DFT results

Task: estimate the r2SCAN result for Rh₃B (Imm2, orthorhombic).
Answer: reflectance (450 nm) 67 %, reflectance (550 nm) 67 %, reflectance (633 nm) 67 % and reflectance (650 nm) 68 %